Computed values

- clean m-HfO₂(1̄11), surface Hf atom (bonded to 7 O, and to S of the adsorbate; 1.5 Å below the adsorbate-free surface's top heavy atom) beside reacted MeSH (split into CH3S (on Hf) and H (on O)), areal coverage of 0.76 per square nanometer: r²SCAN on r²SCAN+rVV10 geometries (remark: other products may be lower) ground-state Bader charge of Hf 2.64 e, Hf Bader charge (core-hole state, incl. hole charge) 2.75 e
- aluminium nitride, Hf_Al-V_N associate, charge -2, atom: Hf with 4 N at 2.13 to 2.94 Å and 3 Al at 2.70 to 2.76 Å, part of the defect: DFT (r2SCAN) (remark: the vacancy's electrons may be shared out unevenly) ground-state Bader charge of Hf 1.17 e